[DFT-PBEsol] Al substituting for Ni at the asymmetric 35.4° grain boundary (1 -4 1)/(-11 -4 5) (Σ27) in CsCl-type NiAl, lowest arrangement found, 1.92 antisite atoms per nm² (remark: not checked against measurements): average segregation energy per antisite atom relative to a substitutional site in bulk NiAl (negative if bound) = -1.66 eV